Simulation summary

Calculations on In migration by the interstitial mechanism in ZnTe (zinc-blende, charge +3) with HSE06 hybrid DFT (remark: In r2SCAN a form with the displaced host atom further from the guest, or the host further rearranged, lies up to 0.9 eV below the lowest compact form; this method missed its lab check) yield a migration barrier (in all three dimensions) of 0.64 eV.
Calculations on the (001) surface of VOCl in Pmmn, No. 59 (top layer Cl, then V, from the bulk band edges) with r2SCAN+U+rVV10 yield an ionization potential of 6.7 eV.